DFT-PBEsol run on ZrLa2CaO6 (space group P21/c) finished: cell volume per atom = 14.3 Å^3/atom
DFT (r2SCAN) run on Al4InPAs4 (space group R3m), Se atom occupying an As lattice site (SeAs) (site 3 of 4), 1-in-16 replacement finished: cell length a = 4.048 Å, c = 49.51 Å, doped-site bond distance d_avg, averaged over the 4 nearest neighbours = 2.560 Å, ΔV_atom/V_atom = -0.052 %
DFT (r2SCAN) run on Zn6Mo (space group Fm-3m), Au atom occupying a Zn lattice site (AuZn), 1-in-24 replacement finished: density of states N(E) averaged over approximately EF ± 0.4 eV = 0.558 states/eV per atom
WC run on potassium aurate (KAuO2) (space group Cmcm), (100) slab, d_slab = 6.5 Å (remark: doubtful: it includes the strain energy of another functional's geometry) finished: surface energy σ = 0.26 J m-2
hybrid DFT (HSE06) run on Cu2LiKCl4 (space group I222) finished: cell length a = 6.474 Å, cell length b = 7.598 Å, c = 8.196 Å, mass density = 2.594 g/cc, ⟨dNN⟩ = 2.327 Å, min. internuclear distance = 2.148 Å
rVV10 run on Sn3Zr2S5Se5 (space group P3m1), I atom occupying a Se lattice site (ISe) (site 5 of 5), 1-in-15 replacement (remark: doubtful) finished: net spin magnetisation per cell = 0.353 μB, maximum local spin moment = 0.061 μB
DFT-PBEsol run on CoAg3Cu2 (space group C2/m), (100) surface, 8.2 Å film finished: net magnetic moment μ = 0.25 Bohr magnetons per atom
MS-PBEl run on WV, (001)-oriented slab, approximately 9 Å thick, {110} in cubic notation, with hafnium replacing the outermost vanadium finished: work function φ = 4.55 eV
hybrid DFT (HSE06) run on moganite (silica) (space group C2/c), Br atom occupying an O lattice site (BrO) (site 1 of 3), 1-in-24 replacement finished: calculated largest gap near EF = 3.189 eV, calculated gap between the highest occupied and lowest unoccupied levels = 2.697 eV, net spin magnetisation per cell = 1 μB, maximum local spin moment = 0.137 μB; vs lab value: undoped SiO2 (amorphous, fused silica): band gap = 9.0 eV (298 K)
r²SCAN+rVV10 run on thallium tin trichloride (TlSnCl3) (space group R-3), neutral vacancy on the Tl sublattice (VTl), 30-atom host supercell finished: mean outward NN displacement Δr around the defect = -0.274 Å, maximum host-atom displacement = 0.713 Å
DFT (r2SCAN) run on orthorhombic beryllium silicon nitride (space group Pna21), Cr atom occupying a Si lattice site (CrSi), 1-in-8 replacement finished: ΔE_sub = 2.98 eV
DFT (r2SCAN) run on CsCu3S2 (space group P-3m1), neutral Cu-on-S antisite, 36-atom cell finished: mean outward NN displacement Δr around the defect = 0.155 Å, maximum host-atom displacement = 0.405 Å
hybrid DFT (HSE06) run on lanthanum aluminum germanide (LaAlGe) (space group P63/mmc), Si atom occupying an Al lattice site (SiAl), 1-in-12 replacement (remark: doubtful: it includes the strain energy of another functional's geometry) finished: ΔE_sub = 0.57 eV
MACE-MPA-0 (machine-learned potential) run on Ga3AlCu4Se2Te6 (space group P1) finished: polycrystalline transverse sound velocity = 1.986 km/s, θD from elastic constants = 220.4 K
HISS run on Cu2Tl2GeTe4 (space group Fmm2), (110) slab, d_slab = 12.4 Å finished: calculated band gap = 1.43 eV
r²SCAN+SOC run on V7Sn (space group I4/mmm) finished: density of states N(E) averaged over approximately EF ± 0.4 eV = 1.099 states/eV per atom
DFT (LDA) run on FeMnCaGe2 (space group I-4m2), (100) slab, d_slab = 3.9 Å finished: work function φ = 3.70 eV
MS1 run on NaCl-type tin monoselenide, (001) slab, d_slab = 14.9 Å finished: surface energy σ = 0.19 J m-2
DFT (r2SCAN) run on Co7Ti2 (space group Fmmm), (001) slab, d_slab = 17.4 Å (remark: doubtful) finished: work function φ = 4.58 eV
PET-OMAD-S (machine-learned potential) run on CdZnGe2P2As2 (space group C2) finished: polycrystalline transverse sound velocity = 2.615 km/s, θD from elastic constants = 308.8 K
optB86b-vdW run on B20 PtAl (space group P213) finished: density of states N(E) averaged over approximately EF ± 0.2 eV = 0.218 states/eV per atom
hybrid DFT (HSE06) run on ScZnSn (space group Pnma), (010) surface, 8.6 Å film finished: calculated band gap = 0.00 eV
DFT-PBEsol run on CuIr2Ta (space group I4/mmm), (100) slab, d_slab = 4.0 Å finished: density of states N(E) averaged over approximately EF ± 0.2 eV = 0.892 states/eV per atom
OFR2 run on selenium (Se) (space group Cmcm) finished: density of states N(E) averaged over approximately EF ± 0.2 eV = 0.278 states/eV per atom
DFT (r2SCAN) run on Pt3Rb2Se4 (space group Fmmm), Ba atom occupying a Rb lattice site (BaRb), 1-in-8 replacement finished: cell length a = 6.593 Å, cell length b = 11.25 Å, c = 13.40 Å, doped-site bond distance d_avg, averaged over the 15 nearest neighbours = 3.735 Å, ΔV_atom/V_atom = -0.956 %
hybrid DFT (HSE06) run on GaSrNaF6 (space group P312) finished: calculated largest gap near EF = 8.525 eV, calculated gap between the highest occupied and lowest unoccupied levels = 8.525 eV
DFT (LDA) run on La2AlSi (space group Amm2), (010) surface, 6.7 Å film finished: density of states N(E) averaged over approximately EF ± 0.2 eV = 1.248 states/eV per atom
DFT (r2SCAN) run on InZn3Au4 (space group Pmma), Pb atom occupying an In lattice site (PbIn), 1-in-4 replacement finished: density of states N(E) averaged over approximately EF ± 0.4 eV = 0.250 states/eV per atom
DFT (r2SCAN) run on α-yttrium fluorosulfide (space group P4/nmm), Te atom occupying a S lattice site (TeS), 1-in-8 replacement finished: ΔE_sub = 2.43 eV
hybrid DFT (HSE06) run on Zn6Se5Te (space group P31m), (10-10) surface, 6.0 Å film finished: valence band maximum below the vacuum level = 6.34 eV
DFT (r2SCAN) run on YBa2S3, (010)-oriented slab, thickness ≈ 13 Å, indices referred to the ordered cell, O substituted for the outermost S finished: calculated band gap = 0.00 eV
r²SCAN+rVV10 run on RuCaO4 (space group I41/amd), La atom occupying a Ca lattice site (LaCa), 1-in-6 replacement (remark: doubtful) finished: net spin magnetisation per cell = 0.022 μB, maximum local spin moment = 0.885 μB